Calculated properties

compound  space group  functional  calculated least direct gap [eV]
triclinic AuF6Ir  No. 2  HSE06  1.64